| compound | space group | case | theory | remark | result |
|---|---|---|---|---|---|
| Ga2 Ge1 O5(001) surface | Cmcm, #63 | 14.4 Å film | HISS | - | calculated minimum direct energy gap 5.324 eV |
| Nb1 Pt1 Rh1 Zn1 | I-4m2, #119 | neutral rhodium-on-zinc antisite defect, 32-atom cell | r²SCAN | - | D(E) averaged from about 0.4 eV below to about 0.4 eV above E<sub>F</sub> 0.422 states/eV per atom |
| Pt3Au | Pmmm | (110) surface, 6.9 Å film | r2SCAN+SOC | - | workfunction 5.7 eV |
| Na1 O8 Rb3 Ru2 | P-3m1, #164 | neutral ruthenium-site vacancy, 42-atom cell | N12 | doubtful | calculated largest energy gap near the Fermi level 0.708 eV; calculated energy of the lowest unoccupied state relative to the highest occupied state 0.708 eV |
| Pt2 Si2 Ti1 Zr1(010) surface | Pmc2<sub>1</sub>, #26 | 22.3 Å film | r2SCAN+SOC | - | workfunction 3.9 eV |
| Rb2NaLiTe2 | P-4m2 | neutral Te vacancy, 24-atom cell | r²SCAN | - | average outward breathing displacement of the defect's nearest neighbours -0.080 Å; maximum host-atom displacement 0.399 Å |
| fluorite-type PtSn2 | Fm-3m | Ta substituting for Pt, 1 in 8 | r2SCAN-L | doubtful: it includes the strain energy of another functional's geometry | ΔE<sub>sub</sub> 2.6 eV |
| manganese hexafluorotitanate (MnTiF<sub>6</sub>) | Fm-3m, #225 | - | HSE06 | - | maximum atom-resolved spin moment 4.475 μ_B |
| Fe3Pd4Ni | C2/m | Co substituting for Pd, 1 in 16 | r²SCAN | - | D(E) averaged from about 0.4 eV below to about 0.4 eV above E<sub>F</sub> 0.635 states/eV per atom; spin polarisation near the Fermi level -60.92 %; net spin magnetization integrated over the cell 48.59 μ_B; maximum atom-resolved spin moment 3.457 μ_B |
| Lu1 O6 Sc1 Y2(11-20) surface | P-6m2, #187 | 7.2 Å film | HSEsol+SOC | - | ionisation energy 5.6 eV |
| WSeTe | Pmmn | sheet, 1 layer | rVV10 | - | ionisation energy 4.9 eV |
| Co2 Ni1 Si2 Ti1 | Pmn2<sub>1</sub>, #31 | - | MACE-MPA-0 (machine-learned potential) | - | bulk modulus K 182 GPa |
| hexagonal Laves phase MgIr<sub>2</sub> | - | neutral iridium-site vacancy (6-fold site), 36-atom cell, Ir-rich | r²SCAN | - | defect formation enthalpy ΔH<sub>f</sub> 2.5 eV |
| P1 Pd8 Zn2 | P4/mmm, #123 | neutral zinc-site vacancy, 44-atom cell | r²SCAN | - | D(E) averaged from about 0.4 eV below to about 0.4 eV above E<sub>F</sub> 0.676 states/eV per atom |
| ordered Zr<sub>0.5</sub>Ti<sub>0.5</sub>O<sub>2</sub> | I4<sub>1</sub>md, #109 | - | GGA-PBEsol | - | mean atomic volume 12 Å^3/atom |
| ordered Zn<sub>4</sub>Al<sub>0.5</sub>Ga<sub>0.5</sub> | C2/m, #12 | - | HSE06 | doubtful: it relaxed to a cell whose proportions differ from the given one's by over 8% | D(E) averaged from about 0.4 eV below to about 0.4 eV above E<sub>F</sub> 0.255 states/eV per atom; ΔE<sub>mix</sub> vs. R-3m Zn<sub>4</sub>Al and R-3m Zn<sub>4</sub>Ga 1.191 meV/atom |
| Al3 Ga3 P4 Sb2 | Cm, #8 | neutral antimony-on-phosphorus antisite defect (site 3 of 4), 36-atom cell | DD-RSH-CAM | - | calculated largest energy gap near the Fermi level 1.447 eV; calculated energy of the lowest unoccupied state relative to the highest occupied state 1.447 eV |
| Ir2 Sc3 Sn1(110) surface | P4/mmm, #123 | 8.8 Å film | HSE06 | - | workfunction 3.9 eV |
| C3 Cs1 N3 Ni1 S3 | P2<sub>1</sub>/c, #14 | neutral nitrogen-site vacancy (site 2 of 3), 44-atom cell | r2SCAN+SOC | - | net spin magnetization integrated over the cell 6.997 μ_B; maximum atom-resolved spin moment 1.592 μ_B; largest absolute orbital contribution to an atom's magnetic moment 0.078 μ_B |
| CsK2Cl3 | Immm | (010) surface, 13.1 Å film | vdW-DF-C09 | - | ionisation energy 5.7 eV |
| TiTaWRu | P4mm | (110) surface, 13.3 Å film | GGA-PBEsol | - | D(E) averaged from about 0.2 eV below to about 0.2 eV above E<sub>F</sub> 0.855 states/eV per atom |
| In2 O1 Sc6(111) surface | Fm-3m, #225 | 20.5 Å film | r²SCAN | - | calculated band-gap energy 0.0 eV |
| Ti3MoRuCo | P4mm | neutral Ru vacancy, 24-atom cell | WC | - | D(E) averaged from about 0.4 eV below to about 0.4 eV above E<sub>F</sub> 0.944 states/eV per atom; spin polarisation near the Fermi level -0.55 %; net spin magnetization integrated over the cell 1.095 μ_B; maximum atom-resolved spin moment 0.471 μ_B |
| Ir3 Ti1 | P6<sub>3</sub>/mmc, #194 | - | LDA | - | D(E) averaged from about 0.2 eV below to about 0.2 eV above E<sub>F</sub> 0.873 states/eV per atom |